Calculations on BaSrTe$_2$ in R3m with DFT-LDA (remark: doubtful: it includes the strain energy of another functional's geometry) yield an energy difference ΔE with respect to the P4/mmm phase of 37.73 meV/atom.

With hybrid DFT (HSE06), we obtain for Sr$_2$SSe in R3m (remark: doubtful: it includes the strain energy of another functional's geometry) an energy difference ΔE with respect to the P4/mmm phase of 81.33 meV/atom.